Simulation summary

crystal; symmetry; case; functional; remark; result
Co2NiCu; I-4m2; (100) surface, 5.3 Å film; HSE12s; doubtful: it includes the strain energy of another functional's geometry; surface energy 1.4 J/m2
RhCu4Zn5; P4/mmm; -; PBEsol; -; volume 12 Å³/atom
tetragonal BaMgO₂ (barium magnesium oxide); P4/nmm; (100) face, thickness t = 7.8 Å; PBEsol+D3; -; electron affinity 1.4 eV
hexagonal Sr-Bi compound Sr₅Bi₃; P6₃/mcm; La_Sr (14-fold site), on 1 of 20 sublattice sites; PBEsol; -; density of states within about 0.4 eV of the Fermi level 0.403 states/eV per atom
tetragonal Co₂TmB₂C; I4/mmm; (100) face, thickness t = 3.5 Å; r²SCAN; -; net magnetic moment 0.7 μB/atom
SrSnF6; R-3; neutral Sr vacancy, 32-atom cell; r²SCAN; -; "computed widest gap near the Fermi level 6.384 eV; computed gap between filled and empty levels 0.000 eV"
Fr2ScAgCl6; Fm-3m; (110) surface, 14.7 Å film; r²SCAN; -; surface energy 0.2 J/m2
Rb2NbBr2I4; C2/m; -; r²SCAN; -; density of states within about 0.4 eV of the Fermi level 0.741 states/eV per atom